{"formula": "ZrHf2Se6", "sg": "C2/m", "case": "ultrathin sheet, layer count 2", "xc": "HSE06@PBE", "calculated bandgap [eV]": 1.13}
{"formula": "AlNi2Hf2", "sg": "P4/mbm", "xc": "r2SCAN", "calculated bandgap [eV]": 0.00}
{"formula": "ZrHfC2", "sg": "R-3m", "case": "(10-10) surface, 3.8 Å film", "xc": "LDA", "remark": "doubtful: it includes the strain energy of another functional's geometry", "specific surface energy [J m-2]": 3.14}
{"formula": "Ni2CoSi6", "sg": "Immm", "case": "(100) facet, 3.8-Å-thick slab", "xc": "PBE", "calculated bandgap [eV]": 0.00}
{"formula": "AgAu5", "case": "film, in (100) orientation,, slab thickness ca. 14 Å, Miller indices {111} referred to the underlying cubic lattice", "xc": "PBEsol+SOC", "DOS near E_F (about ±0.2 eV) [states/eV per atom]": 0.308}
{"formula": "Ti3WC4", "sg": "R-3m", "case": "substitutional vanadium impurity at the Ti site (site 1 of 2), V doping level: 16.7%", "xc": "PBEsol", "a-axis length [Å]": 3.026, "c-axis length [Å]": 29.76, "average nearest-neighbor distance at the 6-coordinate dopant site [Å]": 2.099, "change in cell volume per atom [%]": -1.423}
{"formula": "Si4Ge3C", "sg": "P-43m", "xc": "PBEsol", "bulk modulus K [GPa]": 95}
{"formula": "ordered Ge0.75Sn0.25", "sg": "C2/m", "case": "(110) facet, 4.0-Å-thick slab passivated with hydrogen", "xc": "WC", "ionization potential [eV]": 5.35}
{"formula": "gold diantimonide", "sg": "Pa-3", "case": "(001) facet, 10.0-Å-thick slab", "xc": "PBEsol", "work function [eV]": 4.33}
{"formula": "AuLiO", "sg": "Cmme", "case": "Va_Li^0, 24-atom supercell, referenced to the pure elements", "xc": "MACE-MPA-0 (machine-learned potential)", "formation energy [eV]": 2.62}
{"formula": "VNb2Ta3N6", "sg": "P3", "xc": "RPBE", "DOS near E_F (about ±0.4 eV) [states/eV per atom]": 0.182, "mixing enthalpy with respect to P-6 TaVN2 and P-6 TaNbN2 [meV/atom]": 6.205}
{"formula": "Ca3CTe", "sg": "Pm-3m", "case": "Bi substituting for Te, 1 in 7", "xc": "optB88-vdW", "calculated gap between the highest occupied and lowest unoccupied levels [eV]": 0.000}